Simulation summary

low-density non-crystalline InGaZnO₄ (mass density 5.24 g/cm³), O atom (of a hydroxyl; neighbours Ga at 2.09 Å (which has 5 O), Ga at 2.10 Å (5 O), Zn at 2.15 Å (4 O); H at 0.968 Å; 0.97 Å from the defect) at interstitial H (charge +1; as a hydroxyl; nearest metals Ga at 2.4 Å, Ga at 2.5 Å, Ga at 2.5 Å, Ga at 2.6 Å and Zn at 2.8 Å), 1 eV broadening, energy scale calibrated to ZnO's measured peak by r2SCAN with a full core hole (remark: not checked against measurements; a learned potential made the glass) → maximum cross-section σ_max of the 1st of 3 O K-edge absorption peaks 1.62 Mb, O K-edge XANES peak height (absolute cross section, 2nd of 3 peaks) 0.70 Mb, O K-edge XANES peak cross-section (peak 3 of 3) 0.76 Mb